Simulation summary

crystal, system, functional, remark, "E_B(Rh 3d5/2) (E_F = 0, calibrated to one experimental line) [eV]", binding energy offset of the rhodium 3d5/2 photoemission peak from the substrate's own peak [eV], initial-state contribution to the Rh 3d5/2 core-level shift relative to the substrate peak [eV], screening component of the substrate-referenced rhodium 3d5/2 binding-energy shift [eV]
bare Rh(111), "surface Rh atom (bonded to 9 Rh, and to S of the adsorbate; 0.1 Å above the adsorbate-free surface's top heavy atom) beside reacted H2S (split into S (on Rh) and 2 × H (on Rh)), coverage 1.01 per nm²", r2SCAN ΔSCF on r2SCAN+rVV10 geometries, other products may be lower, 307.15, -0.07, -0.24, 0.17